Calculated properties

NiPd2Pt2Fe4 (C2/m, no. 12); PBEsol; bulk modulus B: 210 GPa